DFT results

* adsorbate-free buckled-dimer Si(100)-p(2×2) surface, one impact of a neutral 25 eV Kr atom, normal incidence, aimed 0.1 Å from the topmost Si atom, impact parameters 0.10 Å to top-layer Si and 1.82 Å to Si lying 1.4 Å below the top, slab temperature 0 K: r²SCAN molecular dynamics (remark: one trajectory, not a mean) largest depth attained by Kr along the inward normal from the uppermost host atom (negative above it) 1.55 Å, minimum projectile–Si separation during the impact 1.80 Å, maximum Si recoil energy in the slab 13.22 eV